## Mg3Ni4Si4N3 (I4/mmm, no. 139)
r2SCAN, harmonic results
softest optical mode frequency at the Γ point (r2SCAN, negative for an unstable mode): 72 1/cm
highest Γ-point phonon frequency without LO-TO splitting (r2SCAN): 1011 1/cm
minimum r2SCAN phonon frequency at cell-doubling zone-boundary points (negative if imaginary): -87 1/cm
r2SCAN imaginary soft-mode frequency (most negative value, 0 if none): -87 1/cm
ω_max (r2SCAN): 1012 1/cm

## CaCu2O4 (I4_1/a, no. 88)
r2SCAN, harmonic results
softest optical mode frequency at the Γ point (r2SCAN, negative for an unstable mode): 172 1/cm
highest Γ-point phonon frequency without LO-TO splitting (r2SCAN): 688 1/cm
minimum r2SCAN phonon frequency at cell-doubling zone-boundary points (negative if imaginary): 98 1/cm
r2SCAN imaginary soft-mode frequency (most negative value, 0 if none): 0 1/cm
ω_max (r2SCAN): 691 1/cm
mean vibrational frequency from the r²SCAN functional: 375 1/cm

## Si(CN2)2 (Pn-3m, no. 224)
r2SCAN, harmonic results
softest optical mode frequency at the Γ point (r2SCAN, negative for an unstable mode): -65 1/cm
highest Γ-point phonon frequency without LO-TO splitting (r2SCAN): 2460 1/cm
minimum r2SCAN phonon frequency at cell-doubling zone-boundary points (negative if imaginary): -60 1/cm
r2SCAN imaginary soft-mode frequency (most negative value, 0 if none): -65 1/cm
ω_max (r2SCAN): 2478 1/cm

## Ruddlesden-Popper SrLa2Al2O7
r2SCAN, harmonic results
softest optical mode frequency at the Γ point (r2SCAN, negative for an unstable mode): 96 1/cm
highest Γ-point phonon frequency without LO-TO splitting (r2SCAN): 759 1/cm
minimum r2SCAN phonon frequency at cell-doubling zone-boundary points (negative if imaginary): 62 1/cm
r2SCAN imaginary soft-mode frequency (most negative value, 0 if none): 0 1/cm
ω_max (r2SCAN): 807 1/cm
mean vibrational frequency from the r²SCAN functional: 347 1/cm